SrPbZrHfO6 (Pm); GGA-PBE; atomic volume: 14.6 Å^3/atom